Computed values

We ran HSE on monoclinic Ba2B4Se13 (P2_1/c) and found that its computed Eg^dir is 2.31 eV, its computed electronic band gap Eg with SOC included is 2.31 eV, its crystallographic density Dx is 4.56 g/cm³ and its E_hull (compound itself excluded from the hull) is -10 meV atom⁻¹.

We ran r2SCAN+rVV10 on chalcopyrite GaSb0.5As0.5 and found that its computed Eg^dir is 0.70 eV. In the lab, GaSb0.5As0.5 (alloy, F-43m) shows a band gap of 0.81 eV.

When normal spinel magnesium orthostannate is calculated with HSE, the computed Eg^dir is 3.83 eV and the crystallographic density Dx is 4.89 g/cm³. In experiments on it, the density is 4.74 g/cm³.

We ran HSE on cubic Gd4Si3O12 (I-43d) and found that its computed Eg^dir is 6.09 eV, its crystallographic density Dx is 5.82 g/cm³ and its E_hull (compound itself excluded from the hull) is 62 meV atom⁻¹. In the lab, Gd4Si3O12 (hexagonal, P63/m) shows a density of 6.29 g/cm³.